compound & symmetry & theory & remark & CBM effective mass [m_0] \\
\hline
Cd3H4O5 & P-3m1 & rev-vdW-DF2 & - & 0.25 \\
BaSnPCl & R3m & PBEsol & doubtful & 0.51 \\